formula  symmetry  theory  remark  result
tetragonal Ca₂HFCl₂  P-4m2, no. 115  HSE12  -  minimum optical phonon frequency ω_min at the Γ point (imaginary modes negative) 138.8 cm-1
TaNb2P5  Cmc21  r2SCAN meta-GGA  -  electronic DOS in a window of about ±0.4 eV centered on the Fermi energy 0.464 states/eV per atom
tetragonal BeZnTe₂  P-4m2, no. 115  GGA-PBEsol  doubtful: two programs disagree under PBEsol  lattice thermal conductivity at 300 K, averaged over x, y and z 20.92 W/m-K; 300 K lattice thermal conductivity (LTC) transverse to the c axis 21.97 W/m-K; isotropic average of the lattice thermal conductivity tensor at 300 K in the absence of isotopic disorder 22.74 W/m-K
tetragonal KZn₂AlO₄  I-42m, no. 121  GGA-PBEsol  without LO-TO splitting  top zone-centre optical mode 713 cm-1